DFT results

A full inhibitor layer of hexanethiol (bound by HexSH → C6H13* + S* + ½ H2) on bare Mo(110) (1.54 nm² cell, 2.6 molecules per nm²) was studied in r2SCAN+rVV10 (remark: the first product reacted further; this form may be reached only by further steps), where its ⟨d(C–Mo)⟩ for bonds to the surface equals 2.43 Å, its mean charge of a molecule's largest adsorbed fragment from Bader analysis equals -0.54 e and its dipole moment change per cell with respect to the uninhibited surface (positive end outward = positive) equals 0.96 e Å.